| Formula | Symmetry | Case | Method | Result |
|---|---|---|---|---|
| CaN2 | I4/mmm | carbon dopant on a nitrogen site, 6.25% C | r²SCAN | a 3.595 angstrom; lattice parameter c 5.991 angstrom; average distance from the impurity site to its closest neighbour 1.205 angstrom; change in average atomic volume 1.353 % |
| CoNi2 | C2/m | - | GGA-PBEsol | D(E) averaged from about 0.2 eV below to about 0.2 eV above EF 1.214 states/eV per atom; near-EF spin polarization -73.94 %; highest spin magnetic moment among all atomic sites 1.648 μB |